DFT results

Crystal, System, Method, Remark, Result
Pd_Al in the topmost plane of θ-CuAl₂(001) (Al termination), Pd relaxes off the site, BEEF-vdW on rescaled rev-vdW-DF2 geometries, the same calculation in rev-vdW-DF2 missed its lab check on pure metals, substitution energy of Pd for Al relative to bulk Pd and bulk Al -0.86 eV; energy of the impurity at this site relative to the same kind of site 4.7 Å deep (negative means more stable here) -0.06 eV
H in place of one Al atom 2.4 Å below the Al(111) surface, "H sits at the side of the vacancy, whose formation is included", BEEF-vdW on rescaled rev-vdW-DF2 geometries, the same calculation in rev-vdW-DF2 missed its lab check on pure metals, "ΔE_sub for H replacing Al, gas-phase ½ H₂ and solid Al references 1.24 eV; energy of the impurity at this site relative to the same kind of site 4.7 Å deep (negative means more stable here) 0.05 eV"
H in place of one Ti atom 5.1 Å below the Si/Ti-terminated TiSi(210) surface, "axes b < c < a, H sits at the side of the vacancy, whose formation is included", RPBE on rescaled rev-vdW-DF2 geometries, the same calculation in rev-vdW-DF2 missed its lab check on pure metals, "ΔE_sub for H replacing Ti, gas-phase ½ H₂ and solid Ti references 3.26 eV"
"Rh-substituted hexagonal MoSi₂(101̄1) (one Mo site, 1.2 Å below the Si-terminated surface)", -, BEEF-vdW on rescaled rev-vdW-DF2 geometries, the same calculation in rev-vdW-DF2 missed its lab check on pure metals, substitution energy of Rh for Mo relative to bulk Rh and bulk Mo -0.35 eV; energy of the impurity at this site relative to the same kind of site 4.6 Å deep (negative means more stable here) -0.74 eV
Ag on Ir's site in amorphous Ir45Ta55, mean over sites, r2SCAN meta-GGA, not checked against measurements; a learned potential made the glass; only 2 sites gave a value, site-substitution energy against elemental bulk Ag and Ir 2.01 eV
Nb-substituted RuAl(110) (one Al replaced in the terminating Al/Ru plane), -, RPBE on rescaled rev-vdW-DF2 geometries, the same calculation in rev-vdW-DF2 missed its lab check on pure metals, substitution energy of Nb for Al relative to bulk Nb and bulk Al 0.12 eV; energy of the impurity at this site relative to the same kind of site 4.2 Å deep (negative means more stable here) 0.31 eV
zinc replacing one silicon atom 2.8 Å beneath the C54-phase TiSi₂(131) surface terminated by silicon and titanium, axes a < b < c, RPBE on rescaled rev-vdW-DF2 geometries, the same calculation in rev-vdW-DF2 missed its lab check on pure metals, substitution energy of Zn for Si relative to bulk Zn and bulk Si 1.06 eV; energy of the impurity at this site relative to the same kind of site 4.6 Å deep (negative means more stable here) -0.02 eV
one iridium atom incorporated on the titanium sublattice of Ti₅Si₃ at 1.1 Å below the Si/Ti-terminated (0001) face, -, RPBE on rescaled rev-vdW-DF2 geometries, the same calculation in rev-vdW-DF2 missed its lab check on pure metals, substitution energy of Ir for Ti relative to bulk Ir and bulk Ti -0.39 eV; energy of the impurity at this site relative to the same kind of site 3.8 Å deep (negative means more stable here) -0.14 eV